Computed values

[r2SCAN] BaMgPt2Al in I-4m2, (100) surface, 8.6 Å film: E_surf = 0.97 J/m^2